Computed values

ωB97X-D3(BJ) run on gaseous SiF3OC(CH3)(O) finished: permanent dipole moment = 3.17 D